Simulation summary

| Formula | Symmetry | Functional | Result | measured |
|---|---|---|---|---|
| SnMoN2S | P3m1 | r2SCAN | magnetic moment per atom 0.00 μB/atom | - |
| LiAlV₄O₆ | C2/m | r2SCAN+U | mean atomic volume 9.6 Å³ per atom | - |
| CrO(OH) | P41 | r2SCAN+rVV10 | ΔE_f -1.83 eV per atom | Cr2O3(H2O) (phase not stated): formation enthalpy -358 kcal/mol (298 K) |
| BaSb₂ | P2₁/m | optB86b-vdW | theoretical E_g 0.00 eV | - |